We ran PBEsol on rescaled r²SCAN geometries on (111) cleavage through a layer of substitutional In on Al sites in Al [Fm-3m, no. 225] (In coverage 3.63 atoms nm⁻² or 1 per 4 primitive 1×1 cells, no net cell charge, cleavage through a 2.30 Å interlayer gap) (remark: the same calculation in r2SCAN missed its lab check) and found that its change in the relaxed work of separation per In atom (its segregation energy from the crystal to the new surface, negative if it embrittles) is -0.76 eV and its relative change in the relaxed work of separation (from the pure crystal's) is -22.3 %.

We ran r2SCAN on (111) cleavage through a layer of substitutional In on Au sites in Au [Fm-3m, no. 225] (In coverage 3.39 atoms nm⁻² or 1 per 4 primitive 1×1 cells, no net cell charge, cleavage through a 2.38 Å interlayer gap) (remark: this method missed its lab check) and found that its change in the relaxed work of separation per In atom (its segregation energy from the crystal to the new surface, negative if it embrittles) is -0.59 eV and its relative change in the relaxed work of separation (from the pure crystal's) is -17.9 %.